missing O atom with N added, near the boundary of amorphous Al2O3 on amorphous InGa3Zn2O8, 5.2 Å into the amorphous Al2O3 from interface 1 by DFT-r2SCAN (remark: one site in one model; the same calculation in HSE06 missed its lab check) => E(+3/+2) − EV, with EV of amorphous InGa3Zn2O8 0.68 eV, E(+2/+1) − EV, with EV of amorphous InGa3Zn2O8 0.74 eV, E(+2/0) − EV, with EV of amorphous InGa3Zn2O8 0.74 eV, E(+1/0) − EV, with EV of amorphous InGa3Zn2O8 0.74 eV, E(0/-1) − EV, with EV of amorphous InGa3Zn2O8 1.46 eV